optB88-vdW//r2SCAN+rVV10 gives the reaction [C5H7O2]* + Hf(OtBu)4 → OtBu* + [C5H7O2]Hf(OtBu)3* (Hf(OtBu)4 = tetrakis(tert-butoxo)hafnium) at a full inhibitor layer of acetylacetone (enol) (bound by Hacac + OH* → C5H7O2* + H2O; 3.3 per nm²) on amorphous HfO2 with 6.7×10¹⁴ OH/cm² (1.19 nm² of surface per supercell) (remark: not checked against measurements; a higher saddle may lie on the way; an unconfirmed saddle; one patch of a glass that a learned potential made) a ΔETS (vs. separated reactants) of 2.09 eV.
HSE06-D3(BJ)//r2SCAN+rVV10 predicts that the reaction O-H* + Ru(tmm)(CO)3 → O-Ru(CO)3(tmm·H)* (Ru(tmm)(CO)3 = tricarbonyl(trimethylenemethane)ruthenium) at a full inhibitor layer of trimethoxy(phenyl)silane (bound by SiPh(OMe)3 + H* → SiC8H11O2* + CH4O; 2.1 per nm²) on amorphous SiO2 with 4.1 OH per nm² (1.45 nm² cell) (remark: not checked against measurements; one patch of a glass that a learned potential made; the slab has a lower form) has a ΔETS (vs. separated reactants) of 1.16 eV, a reaction barrier from the adsorbed state of 1.86 eV, an ETS(inhibited) − ETS(uninhibited), each at its best site of 1.05 eV and an E(adsorbed products) − E(separated reactants) of 0.21 eV.
optB88-vdW//r2SCAN+rVV10 predicts that the reaction O-H* + HfCl4 → O-HfCl3* + HCl at a full inhibitor layer of butylphosphonic acid (bound by BuPO3H2 + OH* → PC4H10O3* + H2O; 4.5 per nm²) on hydroxylated ZrO2(-111) in the monoclinic phase, with 4.5 bridging OH/nm² (1.33 nm² of surface per supercell) (remark: not checked against measurements; from a constrained structure, not a true saddle; the reference layer relaxed to a lower form) has a ΔETS (vs. separated reactants) of 3.50 eV, a reaction barrier from the adsorbed state of 4.77 eV and an ETS(inhibited) − ETS(uninhibited), each at its best site of 5.61 eV.
r2SCAN+rVV10 gives the reaction MoO2Cl2 → MoO2Cl* + Cl* at a full inhibitor layer of 1,3-dimethylimidazol-2-ylidene (bound by IMe → C5H7N2* + ½ H2; 2.6 per nm²) on bare Mo(110) (1.54 nm² cell) (remark: not checked against measurements; an unconfirmed saddle; the inhibitors move aside, over an unknown barrier) a ΔETS (vs. separated reactants) of -1.63 eV and a reaction barrier from the adsorbed state of 0.16 eV.
optB88-vdW//r2SCAN+rVV10 predicts that the reaction [C4H9S]* + RuCp2 → C5H5* + [C4H9S]Ru(C5H5) (RuCp2 = bis(cyclopentadienyl)ruthenium) at a full inhibitor layer of butanethiol (bound by BuSH → C4H9S* + ½ H2; 5.7 per nm²), less one molecule per cell, on Ru(0001) (clean surface) (1.57 nm² of surface per supercell) (remark: not checked against measurements; includes a rearrangement of the surface; the top may be a constrained point on the way into the layer) has a ΔETS (vs. separated reactants) of 2.04 eV.
rev-vdW-DF2//r2SCAN+rVV10 gives the reaction Si2Cl6 → Si(SiCl3)Cl2* + Cl* at a full inhibitor layer of (dimethylamino)trimethylsilane (bound by SiMe3(NMe2) → SiC5H14N* + ½ H2; 2.0 per nm²), less one molecule per cell, on W(110) (clean surface) (1.48 nm² of surface per supercell) (remark: not checked against measurements; an unconfirmed saddle; other bonds change too) a ΔETS (vs. separated reactants) of -3.85 eV and an ETS(inhibited) − ETS(uninhibited), each at its best site of -3.28 eV.
r2SCAN+rVV10 predicts that the reaction Ru(EtCp)2 → C14H17Ru* + H* (by C-H scission; Ru(EtCp)2 = bis(ethylcyclopentadienyl)ruthenium) at a full inhibitor layer of acetic acid (bound by AcOH → C2H3O2* + ½ H2; 6.8 per nm²), less one molecule per cell, on Co(0001) (clean surface) (1.47 nm² of surface per supercell) (remark: not checked against measurements) has a ΔETS (vs. separated reactants) of 0.89 eV, a reaction barrier from the adsorbed state of 1.27 eV, an ETS(inhibited) − ETS(uninhibited), each at its best site of 1.51 eV and an E(adsorbed products) − E(separated reactants) of 0.25 eV.
HSE06-D3(BJ)//r2SCAN+rVV10 gives the reaction Mo(MeCp)(CO)2(NO) → Mo(MeCp)(CO)(NO)* + CO (Mo(MeCp)(CO)2(NO) = dicarbonyl(methylcyclopentadienyl)(nitrosyl)molybdenum) at a full inhibitor layer of acetylacetone (enol) (bound by Hacac + OH* → C5H7O2* + H2O; 3.6 per nm²), less one molecule per cell, on amorphous Al2O3 with 7.2 OH per nm² (1.11 nm² cell) (remark: not checked against measurements; one patch of a glass that a learned potential made; the slab has a lower form) a ΔETS (vs. separated reactants) of 1.60 eV, a reaction barrier from the adsorbed state of 2.27 eV, an ETS(inhibited) − ETS(uninhibited), each at its best site of 1.47 eV, an E(adsorbed products) − E(separated reactants) of 1.21 eV and an energy of the separated products relative to the separated reactants of 1.35 eV.
PBE0-D3(BJ) on r2SCAN+rVV10 geometries gives the reaction Nb-O + H2O → Nb-OH + H-O of one molecule with one Nb-O bond in amorphous Nb2O5 (at one 2 Å bond picked as typical, with the attacked Nb bonded to 6 O, and the leaving O to 2 Nb at an angle of 163° to the bond) (remark: barely checked against measurements; a learned potential made the glass; other bonds change too; probably about 0.2 eV too low, to judge by coupled cluster on molecules; the search is unsure in glasses with a metal; the attacked bond doesn't fully break) a transition-state energy relative to the gas-phase molecule and pristine glass of 0.69 eV.
r2SCAN+rVV10 predicts that the reaction MoCl5 → MoCl5* (between the inhibitors) at a full inhibitor layer of methanethiol (bound by MeSH → CH3S* + ½ H2; 6.2 per nm²) on clean TiN(100) (1.78 nm² of surface per supercell) (remark: not checked against measurements; the top may be a constrained point on the way into the layer) has a ΔETS (vs. separated reactants) of -1.27 eV.
ωB97M-V//r2SCAN+rVV10 gives the reaction O-H* + Ru(tmm)(CO)3 → O-Ru(CO)3(tmm·H)* (Ru(tmm)(CO)3 = tricarbonyl(trimethylenemethane)ruthenium) at a full inhibitor layer of trimethoxy(propyl)silane (bound by Si(nPr)(OMe)3 + H* → SiC5H13O2* + CH4O; 1.6 per nm²) on amorphous Ta2O5 with 4.7×10¹⁴ OH/cm² (1.27 nm² of surface per supercell) (remark: not checked against measurements; a higher saddle may lie on the way; an unconfirmed saddle; one patch of a glass that a learned potential made; the slab has a lower form) a ΔETS (vs. separated reactants) of 0.73 eV, a reaction barrier from the adsorbed state of 1.45 eV and an ETS(inhibited) − ETS(uninhibited), each at its best site of 0.49 eV.
rev-vdW-DF2//r2SCAN+rVV10 gives the reaction N-H* + RuCp2 → N-Ru(C5H5)* + CpH (RuCp2 = bis(cyclopentadienyl)ruthenium) at a full inhibitor layer of acetylacetone (enol) (bound by Hacac + NH2* → C5H7O2* + NH3; 3.4 per nm²) on amorphous Si3N4 with 4.3 NH2 and 4.3 NH per nm² (1.16 nm² cell) (remark: not checked against measurements; from a constrained structure, not a true saddle; its edge-sharing tetrahedra may be unusually reactive; one patch of a glass that a learned potential made; the slab has a lower form) a ΔETS (vs. separated reactants) of 5.76 eV, a reaction barrier from the adsorbed state of 6.31 eV and an ETS(inhibited) − ETS(uninhibited), each at its best site of 4.03 eV.
optB88-vdW//r2SCAN+rVV10 predicts that the reaction [C6H6N]* + HfCl4 → Cl* + [C6H6N]HfCl3 at a full inhibitor layer of aniline (bound by aniline + OH* → C6H6N* + H2O; 2.7 per nm²) on amorphous MoO3 with 4.1 OH/nm² (model of the native oxide on Mo) (1.46 nm² of surface per supercell) (remark: not checked against measurements; from a constrained structure, not a true saddle; one patch of a glass that a learned potential made; the products lie above the transition state) has a ΔETS (vs. separated reactants) of 0.24 eV.
r2SCAN+rVV10 gives the reaction HfCl4 → HfCl3* + Cl* at a full inhibitor layer of acetic acid (bound by AcOH + OH* → C2H3O2* + H2O; 5.7 per nm²), less one molecule per cell, on model of the native oxide film on cobalt, wurtzite CoO(0001) with bridging OH at a surface density of 5.7 nm⁻² (1.40 nm² of surface per supercell) (remark: not checked against measurements; from a constrained structure, not a true saddle) a ΔETS (vs. separated reactants) of -1.87 eV, a reaction barrier from the adsorbed state of 0.28 eV and an ETS(inhibited) − ETS(uninhibited), each at its best site of 0.89 eV.
r2SCAN+rVV10 gives the reaction [C5H7O2]* + Ru(tmm)(CO)3 → [C5H7O2]Ru(tmm)(CO)2* + CO (Ru(tmm)(CO)3 = tricarbonyl(trimethylenemethane)ruthenium) at a full inhibitor layer of acetylacetone (enol) (bound by Hacac → C5H7O2* + H*; 2.6 per nm²), less one molecule per cell, on bare C54 TiSi2(001) surface (1.57 nm² of surface per supercell) (remark: not checked against measurements; the slab has a lower form; the top may be a constrained point on the way into the layer) a ΔETS (vs. separated reactants) of 0.24 eV.
rev-vdW-DF2 on r2SCAN+rVV10 geometries gives the reaction P=O + HF → P(F)-OH of one molecule with one P=O bond in BPSG (Si28B6P4O75 model, Si:B:P = 14:3:2) (at one 1.45 Å bond picked as typical, with the attacked P bonded to O at 1.45, O at 1.57, O at 1.57 and O at 1.58 Å, and the double bond's O to P at 1.45 Å, the 1st of 2 such) (remark: barely checked against measurements; the glass is a bond-switching model; probably about 0.2 eV too low, to judge by coupled cluster on molecules) a transition-state energy relative to the gas-phase molecule and pristine glass of 0.33 eV and an energy barrier relative to the most stable pre-reaction complex at the bond of 0.92 eV.